Simulation summary

InGaPAs in #160 | GFN1-xTB (tight binding) (remark: without LO-TO splitting) | highest zone-center phonon 319 cm⁻¹
MoSe2, 2D sheet, uniaxial strain ε_yy = +1.2%, y in-plane and ⊥ shortest lattice vector | DFT (PBEsol) (remark: without LO-TO splitting) | highest zone-center phonon 354 cm⁻¹
CsLi3O2 in P-3m1 | DFT (PBE) (remark: without LO-TO splitting) | highest zone-center phonon 858 cm⁻¹
Sr2PdO3 in Immm, +1% uniaxial strain along [001] | PET-OMat-S+D3(BJ) (machine-learned potential) (remark: without LO-TO splitting) | highest zone-center phonon 631 cm⁻¹
YPdTlO4 in I4mm | MACE-MPA-0 (machine-learned potential) (remark: without LO-TO splitting) | highest zone-center phonon 603 cm⁻¹
rock-salt TiN | DFT (r2SCAN) (remark: without LO-TO splitting) | highest zone-center phonon 525 cm⁻¹
ZrTe2 in #164 | PBE+D3(BJ) (remark: without LO-TO splitting) | highest zone-center phonon 224 cm⁻¹
SrHfS3 in #221 | DFT (PBE) (remark: without LO-TO splitting) | highest zone-center phonon 343 cm⁻¹